{"formula": "Ge2Te5", "sg": "C2/m, #12", "xc": "PET-MAD-S 1.6 (machine-learned potential)", "VRH shear modulus G [GPa]": 9.47, "Young's modulus (Voigt–Reuss–Hill average) [GPa]": 23.86, "Poisson's ratio (Voigt–Reuss–Hill average)": 0.260, "polycrystalline longitudinal sound velocity [km/s]": 2.296, "vt (polycrystal) [km/s]": 1.307, "elastic Debye temperature θD [K]": 134.1}
{"formula": "SnCu2STe2", "sg": "P3m1, #156", "xc": "MACE-MPA-0 (machine-learned potential)", "remark": "without LO-TO splitting", "highest-frequency Γ mode without LO–TO splitting [1/cm]": 176}
{"formula": "MgSiO3", "sg": "P21/c", "case": "+3% biaxial strain in the (100) plane, other dimensions held", "xc": "r²SCAN+D3(BJ)", "me* [m_0]": 0.44}
{"formula": "In4AuPdLa12", "sg": "P-62m, #189", "case": "biaxial ε∥ = -1.5%, (0001) plane", "xc": "PET-OMat-S (machine-learned potential)", "mean atomic volume [A^3/atom]": 32}
{"formula": "AlCu2Nb", "sg": "Fm-3m, #225", "xc": "PBEsol", "second-order elastic constant C44 [GPa]": 74.71, "Poisson's ratio (Voigt–Reuss–Hill average)": 0.383, "polycrystalline longitudinal sound velocity [km/s]": 5.468, "vt (polycrystal) [km/s]": 2.386, "elastic Debye temperature θD [K]": 334.5}
{"formula": "SnS2", "sg": "R-3m", "case": "at 2 GPa", "xc": "rev-vdW-DF2", "me* [m_0]": 0.37}
{"formula": "ZnCoIr2", "sg": "C2/m, #12", "case": "parallel magnetic moments", "xc": "BLYP", "density of states N(E) averaged over approximately EF ± 0.4 eV [states/eV per atom]": 1.225, "spin polarisation in the vicinity of the Fermi level [%]": -30.25, "maximum local spin moment [μB]": 1.646}
{"formula": "Eu4Sb2O", "sg": "I4/mmm, #139", "case": "biaxial ε∥ = +1.6%, (001) plane", "xc": "PBEsol", "out-of-plane strain ε⊥ for the (001) orientation [%]": -0.897}
{"formula": "GaS (gallium(II) sulfide)", "sg": "Fm-3m, #225", "xc": "PBEsol", "density of states N(E) averaged over approximately EF ± 0.2 eV [states/eV per atom]": 0.415, "Fermi velocity averaged over the Fermi surface [10⁵ m/s]": 8.810}
{"formula": "HoSCl", "sg": "Pmmn, #59", "xc": "LDA", "magnetic moment [Bohr magnetons per atom]": 1.3}
{"formula": "Cr (chromium)", "sg": "Im-3m, #229", "xc": "MS2", "density of states N(E) averaged over approximately EF ± 0.2 eV [states/eV per atom]": 0.600, "Fermi velocity averaged over the Fermi surface [10⁵ m/s]": 5.818}
{"formula": "HfZrB", "sg": "P2/m", "case": "+0.8% biaxial strain in the (001) plane", "xc": "r2SCAN", "a-axis length [Å]": 5.561, "b [Å]": 3.206, "c-axis lattice parameter [Å]": 11.43, "crystallographic density Dx [g/cm³]": 9.265, "average nearest-neighbour interatomic distance [Å]": 2.482, "shortest Zr–X distance (X in the first shell) [Å]": 2.525}
{"formula": "Cd2HgSSe2", "sg": "Imm2, #44", "xc": "PBEsol", "mean atomic volume [A^3/atom]": 27}
{"formula": "Fe4LaCaGe4", "sg": "P4/mmm, #123", "xc": "PBEsol+DMFT", "maximum long-time d-shell magnetic moment in the paramagnetic phase [μB]": 0.687, "largest instantaneous d-shell magnetic moment [μB]": 1.863, "quasiparticle mass renormalisation": 1.798}
{"formula": "AlCo3U2", "sg": "P6_3/mmc, #194", "xc": "SevenNet-0 (machine-learned potential)", "min. optical phonon freq. at Γ (imag. as negative) [1/cm]": 28.26}
{"formula": "Ge4Si3C", "sg": "R3m, #160", "case": "biaxial ε∥ = +1.5%, (11-20) plane", "xc": "r2SCAN", "mean atomic volume [A^3/atom]": 19}